Formula	Symmetry	System	Method	Remark	Result
ZnPdMgBa	R3m	neutral v_{Ba}, 32-atom cell, chemical potentials of the pure elements	MACE-MPA-0 (machine-learned potential)	-	energy of formation 2.04 eV
ZnN6	C2	Ge_{N} (site 6 of 8), 1/48 substitution	DFT-HSE06	-	calculated largest gap near E_F 2.070 eV; calculated energy separation between the highest filled and lowest empty states 2.070 eV; total magnetic moment per cell 1 μ_B; largest single-site spin moment (m_max) 0.220 μ_B
Bi2Sn3PdSr3 (10-10)	P-62m	14.1 Å slab	BEEF-vdW	doubtful	vacuum work function 3.23 eV
PtLuAs	P63/mmc	Si_{As}, doped with 8.33% silicon	DFT-r2SCAN	-	lattice parameter a 4.225 angstrom; c 14.96 angstrom; avg. dopant–NN distance (3 neighbors) 2.382 angstrom; change in cell volume per atom -0.171 %
IrO2	Pa-3	Br substituting for O, 1 in 16	DFT (LDA)	doubtful: it includes the strain energy of another functional's geometry	ΔE_sub 5.47 eV
Zn3Cd2MgSe6	Cm	neutral v_{Zn} (site 3 of 3), 36-atom cell, chemical potentials of the pure elements	r2SCAN+rVV10	doubtful: it includes the strain energy of another functional's geometry	energy of formation 3.90 eV
NiBa2B2O6	C2/m	-	DFT-PBEsol	-	lowest q = 0 optical phonon frequency ν_opt (minus sign if imaginary) 60.78 cm⁻¹
MnGaGe	P4/nmm	Sc substituting for Mn, 1 in 8	PBEsol+DMFT	-	maximum long-time d-shell magnetic moment in the paramagnetic phase 2.051 μ_B; maximum short-time (τ = 0) d-shell moment 2.661 μ_B